Computed values

Within r²SCAN+SOC, a (101)-oriented surface of Ca5 Ga1 Zn4 [P4/mmm] (film thickness 3.5 Å) (remark: doubtful) is found to have a mean density of states in a window of roughly ±0.2 eV centred on E_F of 0.907 states/eV per atom.
A (110)-oriented surface of Ba1 Ca1 Zn1 [P4/nmm] (film thickness 5.4 Å) was studied in HSE06 hybrid DFT, where its mean density of states in a window of roughly ±0.2 eV centred on E_F equals 0.866 states/eV per atom.
Within r2SCAN meta-GGA, a (100)-oriented surface of Sc1 Se1 Zr1 [P4/nmm] (film thickness 11.3 Å) is found to have a mean density of states in a window of roughly ±0.2 eV centred on E_F of 0.750 states/eV per atom.
Within HSE03, a (110)-oriented surface of Ru1 Ti3 [P4/mmm] (film thickness 8.6 Å) is found to have a mean density of states in a window of roughly ±0.2 eV centred on E_F of 0.599 states/eV per atom.